Simulation summary

At the mBEEF level, YSeO3F (space group P21/c) (remark: doubtful: it includes the strain energy of another functional's geometry) shows a ΔEf of -2.66 eV atom⁻¹. According to SOGGA, lithium tetraselenophosphate (Li3PSe4) (space group Pmn21, No. 31) has a ΔEf of -0.71 eV atom⁻¹. According to optB88-vdW, ZrHfCN (space group P3m1, No. 156) (remark: doubtful: it includes the strain energy of another functional's geometry) has a ΔEf of -1.39 eV atom⁻¹. At the r2SCAN level, Ti4NbCN4 (space group I4/mmm) shows a ΔEf of -1.66 eV atom⁻¹. According to r2SCAN, the yttrium scandium gallium oxide Y2ScGa3O9 (space group P63, No. 173) has a ΔEf of -3.03 eV atom⁻¹. According to r2SCAN+rVV10, an atomically thin sheet of Sn2ZrS4Se2 (space group C2/m, No. 12) (1-layer-thick film) has a ΔEf of -0.86 eV atom⁻¹. According to PET-OMat-S (machine-learned potential), TaNb2Mo3 intermetallic (space group Cmmm, No. 65) has a ΔEf of -0.07 eV atom⁻¹. According to LDA, the magnesium tin oxide Mg3Sn5O8 (space group P4mm, No. 99) (remark: doubtful: it includes the strain energy of another functional's geometry) has a ΔEf of -1.91 eV atom⁻¹. At the r2SCAN level, Cu4Cd2Si2Te3Se5 (space group Cm) shows a ΔEf of -0.27 eV atom⁻¹. At the PBEsol level, the silver mercury indium selenide AgHg2InSe4 (space group I-42m, No. 121) shows a ΔEf of -0.29 eV atom⁻¹. At the r2SCAN level, Sr2PdCuAs2 (space group P-6m2) shows a ΔEf of -1.03 eV atom⁻¹. According to HSE06+D3(BJ), an atomically thin sheet of ordered NiTe0.5Se1.5 (space group R-3m, No. 166) (1-layer-thick film) (remark: doubtful: it includes the strain energy of another functional's geometry) has a ΔEf of -0.12 eV atom⁻¹.